Task: estimate the MN15-L result for K₃RbBeAs₂ (space group #160).
Answer: calculated band gap 0.8 eV

Task: estimate the r2SCAN result for Sn3PbO6 (space group R3).
Answer: mean clamped-ion dielectric constant 4.655 and n_∞ (orientational average) 2.158

Q: What does PBEsol give for Ba₂Zn₂SnAs (space group #187) (on the lattice of Ba2Au2SnAs)?
A: The density of states within about 0.2 eV of the Fermi energy is 0.755 states/eV per atom, the unscreened plasma energy averaged over polarisation directions is 3.061 eV, the ħω_p,ab is 3.690 eV, the c-axis unscreened plasma energy is 0.934 eV, the orientationally averaged ρλ figure of merit is 20.35 10⁻¹⁶ Ω m² and the bulk resistivity × MFP, basal plane is 14.38 10⁻¹⁶ Ω m².

Task: estimate the HSE06 result for arsenopyrite-type IrN₂ (-2.4% biaxial strain in the (010) plane).
Answer: longest N bond length in the first coordination shell 1.403 Å and (010) out-of-plane strain 0.718 %

Task: estimate the r²SCAN+SOC result for TiIr₇ (space group #225) (-1% biaxial strain in the (001) plane).
Answer: density of states within about 0.2 eV of the Fermi energy 0.611 states/eV per atom, ΔE vs. the undeformed cell 5.725 meV per atom and mean in-plane stress (negative in compression) -6.588 GPa

Task: estimate the DD-PBE0+SOC result for LaLu₃S₄F₄ (space group #44).
Answer: calculated minimum vertical band gap 3.475 eV

Q: What does PBEsol give for B2NP (space group P-4m2) (remark: without LO-TO splitting)?
A: The highest optical phonon frequency at Γ is 974 cm⁻¹.

Q: What does r2SCAN give for KBi₂NbO₆ (space group #12)?
A: The average volume per atom is 16 Å3/atom.

Task: estimate the SevenNet-0 (machine-learned potential) result for CoMoN₂ (space group #194) (on the lattice of CdMoN2).
Answer: lowest zone-centre optic mode frequency (negative when imaginary) -358.3 cm⁻¹

Task: estimate the WC result for Ni4Zn3Al (space group I4/mmm) (at 7.5 GPa).
Answer: density of states within about 0.2 eV of the Fermi energy 0.366 states/eV per atom

Q: What does PBEsol give for ordered Sr₀.₅Ba₀.₅F₂ (space group #166)?
A: The lowest zone-centre optic mode frequency (negative when imaginary) is 78.71 cm⁻¹, the mean clamped-ion dielectric constant is 2.357, the direction-averaged lattice contribution to the thermal conductivity at 300 K is 4.284 W/mK, the phonon thermal conductivity perpendicular to the c-axis at 300 K is 4.322 W/mK, the lattice thermal conductivity parallel to c (300 K) is 4.208 W/mK and the average lattice thermal conductivity of the isotopically pure crystal at 300 K is 4.290 W/mK.

Q: What does r²SCAN+D4 give for K₄H₂ClBr (space group #10) (+1.5% biaxial strain in the (001) plane)?
A: The average volume per atom is 29 Å3/atom.

Q: What does r2SCAN give for Ag₂HgSnS₃Se (space group #8) (-1% uniaxial strain along [010])?
A: The calculated band gap is 0.2 eV.

Task: estimate the r²SCAN+rVV10 result for NbMoSeTe₃ (space group #156) (+1.5% biaxial strain in the (0001) plane) (remark: without LO-TO splitting).
Answer: highest optical phonon frequency at Γ 282 cm⁻¹

Task: estimate the r2SCAN result for cubic perovskite SrFeO₃ (space group #221) (+4.5% uniaxial strain along [001]).
Answer: average volume per atom 11 Å3/atom

Task: estimate the v2-sregTM result for Sr₂Fe₂OS₂Cl₂ (space group #139) (+1% uniaxial strain along [001]).
Answer: magnetic moment 0.9 μB/atom